Task: estimate the r2SCAN+SOC result for ordered AgGe0.5Sn0.5 in P4/mmm, no. 123 (remark: doubtful).
Answer: mean Fermi velocity 10.53 10⁵ m/s

Task: estimate the DFT (r2SCAN) result for ZrZnAl2 in P4/mmm (remark: doubtful).
Answer: mean Fermi velocity 8.604 10⁵ m/s